Simulation summary

monoclinic BeHgTe4Zn2 (C2), +0.8% biaxial strain in the (001) plane / DFT (PBEsol) / atomic volume: 28.2 Å³ per atom